DFT results

| Compound | Case | Theory | Remark | Result |
|---|---|---|---|---|
| Al monovacancy on the mixed Al–Cu termination of C2/m CuAl(001) | ideal cut, lowest-energy termination, cell with β = 125° | RPBE + transition-state theory with r²SCAN vibrations | the same calculation in r2SCAN missed its lab check on pure metals' adatoms; its lowest form is Cu vacancy plus Cu on Al's site | log10 of the defect's own diffusion coefficient in cm²/s at 300 °C (along [0-10]) -8.3; log10 of the surface mass-transport diffusivity δD in cm³/s at 100 °C (along [0-10], stoichiometric crystal) -28.6; log10 of the surface mass-transport diffusivity δD in cm³/s at 300 °C (along [0-10], stoichiometric crystal) -21.9; log10 of the surface mass-transport diffusivity δD in cm³/s at 400 °C (along [0-10], stoichiometric crystal) -20.0 |
| β-Si3N4 | (P_Si + V_N) complex, charge +1, spin 1/2, on the N site with 3 Si at a mean 1.74 Å, about C1 symmetry, nucleus: Si with 3 N at 1.72 to 1.75 Å, 3.1 Å from the atom with the most spin | HSE06 | this charge is never the stable one; the isotropic part lacks core polarization | isotropic ²⁹Si hyperfine coupling a -130 MHz; axial ²⁹Si hyperfine coupling b (A∥ = a + 2b) -13.8 MHz |
| isolated Ru adatom on single-layer WSe2 | - | rev-vdW-DF2 | the same calculation in r2SCAN+rVV10 missed its lab check on metal adatoms | adsorption energy from the free atom (negative if bound) -2.518 eV |
| Hf in place of one Rh atom in the top plane of the Rh(111) surface | - | BEEF-vdW on rescaled rev-vdW-DF2 geometries | the same calculation in rev-vdW-DF2 missed its lab check on pure metals | substitution energy (Hf taken from solid Hf, Rh returned to solid Rh) -2.47 eV; segregation energy (from the like site 4.3 Å deep, negative if this site is favored) -0.01 eV |
| a-InGaZnO (In:Ga:Zn = 4:1:1) | O atom (of a hydroxyl; neighbours Zn at 2.08 Å (which has 4 O), In at 2.17 Å (5 O), In at 2.31 Å (5 O); H at 1.009 Å; 1.01 Å from the defect) at interstitial H (charge +1; as a hydroxyl; nearest metals Zn at 2.4 Å, In at 2.5 Å, In at 2.6 Å, In at 2.7 Å and In at 2.7 Å) | r²SCAN with half a core hole | such values missed their lab check; a learned potential made the glass | shift of the onset of the O K-edge absorption (relative to the same atom without the defect) 1.34 eV; shift of the centroid of the O K-edge absorption (relative to the same atom without the defect) 1.66 eV |
| 4H-SiC | Mn_Si center, 4H polytype, charge -1, spin 2, on the quasi-cubic site of Si, about Cs symmetry, nucleus: Si with 4 C at 1.83 to 1.90 Å, 3.09 Å from the atom with the most spin, mean of 2 alike, the higher in isotropic coupling's size of 2 such | r²SCAN on HSE06 geometries | - | net spin on the atom (in its Voronoi cell) 0.025 electrons |
| underdense amorphous InGaZnO4 of density 5.53 g/cm³ | O atom (bonded to 3 In and 1 Zn; 2.80 Å from the defect) at interstitial H (charge -1; as H on metal; nearest metals Zn at 1.6 Å, Zn at 1.7 Å, Zn at 2.9 Å, Zn at 3.1 Å and In at 3.3 Å) | LAK on r²SCAN geometries | such values missed their lab check; a learned potential made the glass; usually not the lowest form at this charge | quadrupole coupling C_Q of ¹⁷O 1.83 MHz |
| substitutional Mg at the Al site 2.1 Å below the Al/Ni-terminated NiAl(110) surface | - | r²SCAN+rVV10 on rescaled rev-vdW-DF2 geometries | the same calculation in rev-vdW-DF2 missed its lab check on pure metals | substitution energy (Mg taken from solid Mg, Al returned to solid Al) 1.18 eV; segregation energy (from the like site 4.2 Å deep, negative if this site is favored) 0.13 eV |
| gaseous IrMeCl | name: chloro(methyl)iridium | ωB97M-V//ωB97X-D3(BJ) | a ground state's spin is unsure | change in the anion's energy on relaxing from the neutral's geometry (the anion is rearranged) -0.63 eV |
| hydroxylated monoclinic ZrO2(-111), with 4.5 bridging OH per nm², carrying the product of O-H* + MoO2Cl2 → O-MoO2Cl* + HCl | reaction MoO2Cl* + H2 → MoHO2* + HCl, 1.33 nm² cell, gas at 10 Pa | transition-state theory on rev-vdW-DF2//r²SCAN+rVV10 | not checked against measurements; the precursor's own reaction is doubtful | Arrhenius activation energy of the reaction from the adsorbed state (250 °C) 1.66 eV; log10 of the rate constant of the reaction from the adsorbed state in s⁻¹ (250 °C) -4.3; log10 of the reverse rate constant in s⁻¹ (250 °C) 10.8; log10 of the reaction probability per collision (250 °C) -17.7 |
| amorphous In-Ga-Zn oxide (In:Ga:Zn = 3:1:2) | O atom (bonded to 2 In and 1 Zn; 3.46 Å from the defect) at interstitial H (charge -1; as a hydroxyl; nearest metals Zn at 2.2 Å, In at 2.4 Å, In at 2.6 Å, In at 2.7 Å and Ga at 3.0 Å) | LAK on r²SCAN geometries | such values missed their lab check; a learned potential made the glass; metals trap two of the electrons, and in HSE06 such forms are almost never as stable as charge +1 | quadrupole coupling C_Q of ¹⁷O 4.29 MHz |
| gaseous AuCl(CO)⁺ | doublet, cation of: carbonylchlorogold | ωB97X-D3(BJ) | - | zero-point energy 0.235 eV; lowest harmonic wavenumber 39 cm-1; highest harmonic wavenumber 2352 cm-1 |